Calculations on Cu2HgGeS2Te2 (C2, no. 5) (+1% biaxial strain in the (010) plane) with DFT (r2SCAN) yield a d_max from Te to its first coordination shell of 2.802 Å and a lattice strain perpendicular to the (010) planes of -1.200 %.
With r2SCAN+rVV10, we obtain for GeSbTe3 (P21/m, no. 11) (at 2 GPa) a d_max from Te to its first coordination shell of 3.073 Å and a relative volume change of -4.919 %.
With DFT (r2SCAN), we obtain for Cu2SnTe3 (Imm2, no. 44) (+0.8% biaxial strain in the (001) plane) a d_max from Te to its first coordination shell of 2.869 Å and a lattice strain perpendicular to the (001) planes of -0.947 %.
Calculations on La3Y3Bi3Te2Se (Cm, no. 8) (at 1 GPa) with DFT (r2SCAN) yield a d_max from Te to its first coordination shell of 3.246 Å and a relative volume change of -1.619 %.
With hybrid DFT (HSE06), we obtain for Ge5SSeTe3 (Cm, no. 8) (+2% biaxial strain in the (001) plane) a d_max from Te to its first coordination shell of 3.371 Å and a lattice strain perpendicular to the (001) planes of -1.556 %.
Calculations on InGaTe3 (Cmc21, no. 36) (+1.5% uniaxial strain along [100]) with r2SCAN+D3(BJ) yield a d_max from Te to its first coordination shell of 3.042 Å and an average lateral strain of -0.521 %.